L12 CoPt₃, Mg incorporated on the Pt sublattice, 1 of 24 replaced by HSE12s -> density of states within about 0.4 eV of the Fermi energy 0.528 states/eV per atom, spin polarisation in the vicinity of the Fermi level -11.23 %, highest spin magnetic moment among all atomic sites 2.679 Bohr magnetons
Co₂Cu₂MoTi₃ (space group P4mm, #99), neutral Co vacancy defect, supercell of 32 atoms by DFT-r2SCAN -> density of states within about 0.4 eV of the Fermi energy 0.655 states/eV per atom
Ag₂Mo₅ (space group I4/mmm, #139), In incorporated on the Ag sublattice, 1 of 10 replaced by DFT-HSE06 (remark: doubtful: the cells may differ in a second way, such as a distortion that only some of them made, so their differences needn't come from the stated change) -> density of states within about 0.4 eV of the Fermi energy 0.481 states/eV per atom
Au6Cu3Ga2 (space group P-1) by DFT-PBEsol -> density of states within about 0.4 eV of the Fermi energy 0.293 states/eV per atom
CoInTi₂ (space group P1̄, #2), Al incorporated on the Co sublattice, 1 of 6 replaced by BEEF-vdW (remark: doubtful: the average over energy may be far from the value at the Fermi level itself, and can even change the other way) -> density of states within about 0.4 eV of the Fermi energy 0.907 states/eV per atom
HfSe₂Te₂Ti (space group P3̄m1, #164) by rVV10 -> density of states within about 0.4 eV of the Fermi energy 0.519 states/eV per atom
CsHg₄Rb₃ (space group P1, #1) by DFT-PBEsol -> density of states within about 0.4 eV of the Fermi energy 0.587 states/eV per atom, alloy formation enthalpy from the P1̄ parent compounds CsHg and RbHg 1.663 meV per atom
In3Al3P5Sb (space group P3m1) by DFT (LDA) -> density of states within about 0.4 eV of the Fermi energy 0.092 states/eV per atom